HSE06 on r²SCAN geometries predicts that a Ga atom (bonded to 4 O; 3.46 Å from the defect) at an O vacancy (charge +2; the missing O was bonded to 1 Ga and 2 Zn; nearest metals Zn at 2.2 Å, Ga at 2.5 Å, Zn at 2.8 Å, Ga at 3.1 Å and Ga at 3.5 Å) in amorphous InGaZnO4 (remark: such values missed their lab check; a learned potential made the glass) has a quadrupole coupling C_Q of ⁷¹Ga of 25.8 MHz.